At the DFT-LDA level, MnCo5 (P4/mmm) (remark: doubtful) shows a D(E) averaged from about 0.2 eV below to about 0.2 eV above EF of 1.494 states/eV per atom, a spin polarisation near the Fermi level of -22.07 % and a largest atomic spin magnetic moment of 1.513 μB.

At the GGA-PBEsol level, the (11-20) surface of NbV2C2 (R-3m) (6.0 Å film) shows a D(E) averaged from about 0.2 eV below to about 0.2 eV above EF of 0.820 states/eV per atom.

According to GGA-PBEsol, the (110) surface of Ru4Pt3 (I4/mmm) (7.6 Å film) has a D(E) averaged from about 0.2 eV below to about 0.2 eV above EF of 1.185 states/eV per atom.

At the v2-sregTM level, Y3IrAu2In3 (P-62m) shows a D(E) averaged from about 0.2 eV below to about 0.2 eV above EF of 0.697 states/eV per atom.